First-principles data

When Zr3Re2 in I4/mmm is calculated with r²SCAN (remark: the magnetic order is undecided), the largest atomic moment is 0.24 μB and the size of the spin polarisation at Fermi level is 31 %. When FeRh₄Ir in P4/mmm is calculated with r²SCAN, the largest atomic moment is 3.21 μB, the magnetisation is 0.00 T, the size of the spin polarisation at Fermi level is 0.0 % and the lead of parallel spins over the best other order is -63 meV per magnetic atom. When ScVPt₆ in Fm3̄m is calculated with r²SCAN, the largest atomic moment is 1.67 μB, the magnetisation is 0.11 T, the size of the spin polarisation at Fermi level is 44 % and the lead of parallel spins over the best other order is 68 meV per magnetic atom. When Nb₅VTe₄ in P4/mmm is calculated with r²SCAN+rVV10 (remark: the magnetic order is undecided), the largest atomic moment is 0.37 μB, the magnetisation is 0.00 T, the size of the spin polarisation at Fermi level is 0.0 % and the lead of parallel spins over the best other order is -1.2 meV per magnetic atom. When Ca₂Rh₃Ir in R3̄m is calculated with r²SCAN+rVV10 (remark: the magnetic order is undecided), the largest atomic moment is 0.27 μB, the magnetisation is 0.08 T, the size of the spin polarisation at Fermi level is 14 % and the lead of parallel spins over the best other order is 3 meV per magnetic atom. When YbSc2 in I4/mmm is calculated with r²SCAN, the largest atomic moment is 0.19 μB, the magnetisation is 0.06 T, the size of the spin polarisation at Fermi level is 32 % and the lead of parallel spins over the best other order is 4.5 meV per magnetic atom. We ran r²SCAN+rVV10 on C1b MnCoSb and found that its largest atomic moment is 3.64 μB, its magnetisation is 0.74 T, its size of the spin polarisation at Fermi level is 67 % and its lead of parallel spins over the best other order is 67 meV per magnetic atom. As measured, MnCoSb (F-43m) has a saturation moment per atom of 1.33 μB (C1b). When ScCoH₄ in Cmcm is calculated with r²SCAN, the largest atomic moment is 1.04 μB, the magnetisation is 0.00 T, the size of the spin polarisation at Fermi level is 0.0 % and the lead of parallel spins over the best other order is -112.9 meV per magnetic atom. We ran r²SCAN on Th4Si3Te2 in P-6m2 (remark: the magnetic order is undecided) and found that its largest atomic moment is 0.06 μB, its magnetisation is 0.03 T and its lead of parallel spins over the best other order is 3 meV per magnetic atom. We ran r²SCAN+U on Na2LiVF6 in C2/m (remark: the magnetic order is undecided) and found that its largest atomic moment is 1.53 μB, its magnetisation is 0.21 T and its lead of parallel spins over the best other order is 0.0 meV per magnetic atom. When Li2MnF6 in P321 is calculated with r²SCAN+U (remark: the magnetic order is undecided), the largest atomic moment is 2.50 μB, the magnetisation is 0.38 T and the lead of parallel spins over the best other order is 0.0 meV per magnetic atom. We ran r²SCAN on L12 FePd3 in Pm-3m and found that its largest atomic moment is 3.57 μB, its magnetisation is 0.90 T, its size of the spin polarisation at Fermi level is 48 % and its lead of parallel spins over the best other order is 87 meV per magnetic atom. Experimentally, it has an ordered moment of 2.73 μB (AuCu3 type, for Fe, literature value, atomic order possibly incomplete) and a saturation moment per atom of 1.06 μB (Cu3Au type, 300 K). We ran r²SCAN on BaSr₃Pd in Pm3̄m and found that its largest atomic moment is 0.09 μB, its magnetisation is 0.02 T and its size of the spin polarisation at Fermi level is 34 %. We ran r²SCAN+U on NiMnPo₂O₆ in R3 and found that its largest atomic moment is 4.11 μB, its magnetisation is 0.26 T and its lead of parallel spins over the best other order is -41 meV per magnetic atom. We ran r²SCAN+U on LiMnBr4 in I-4 and found that its largest atomic moment is 3.92 μB, its magnetisation is 0.00 T and its lead of parallel spins over the best other order is -2 meV per magnetic atom. We ran r²SCAN on MnPd₂Zn in I4/mmm and found that its largest atomic moment is 4.10 μB, its magnetisation is 0.00 T, its size of the spin polarisation at Fermi level is 0.0 % and its lead of parallel spins over the best other order is -65 meV per magnetic atom.